Task: estimate the SCAN result for magnesium orthotitanate [No. 164] (on the lattice of Mg2SiO4).
Answer: calculated minimum direct band gap 5.062 eV